Simulation summary

InGaZnO4 (R3m) with Sb on 25% of the Zn sites (3.1×10²¹ cm⁻³), crystal with Ga and Zn in separate layers, periodic array of neutral dopants, at the undoped r2SCAN lattice, site symmetry 1 by DFT (r2SCAN) (remark: not checked against measurements; the host is distorted throughout the cell; another form is close in energy, and other methods may prefer it) -> stress-free strain along c 1.685 %, eigenstrain perpendicular to the c axis 0.958 %, dopant-induced linear strain normalized to dopant density 3.91 Å3, calculated lattice-strain component of ΔEg upon doping -0.151 eV